Simulation summary

At the LDA level, ScNbN2 [P-3m1] (remark: doubtful: it includes the strain energy of another functional's geometry) shows a relative energy vs. P63/mmc ordering of 187.3 meV per atom.
According to LDA, ZnMoN2 [P-6m2] (remark: doubtful: it includes the strain energy of another functional's geometry) has a relative energy vs. P63/mmc ordering of 321.6 meV per atom.
According to HSE06, Y₂AsSb [P-3m1, #164] (remark: doubtful: it includes the strain energy of another functional's geometry) has a relative energy vs. P63/mmc ordering of 36.54 meV per atom.
At the HSE06 level, Lu₂AsTe [P-6m2, #187] (remark: doubtful: it includes the strain energy of another functional's geometry) shows a relative energy vs. P63/mmc ordering of 115.2 meV per atom.